First-principles data

Ni2W(CN)8 (space group I4/mcm) | DFT-HSE06 | calculated band gap: 2.53 eV
ErICl2 (space group C2/m) | r²SCAN+rVV10 (remark: 4f levels left out) | calculated band gap: 3.85 eV